First-principles data

At the DFT-r2SCAN level, CuGaCl₃Br (P1) shows an elastic Debye temperature of 163.9 K.
According to DFT-PBEsol, Hf₂CrZn (P4/mmm) (with the lattice vectors of Ti₂CrZn) has an elastic Debye temperature of 316.8 K.
According to MACE-MPA-0 (machine-learned potential), Sn₄CSi₃ (Amm2) has an elastic Debye temperature of 258.7 K.
According to DFT-r2SCAN, TaAu (P4/mmm) has an elastic Debye temperature of 271.2 K.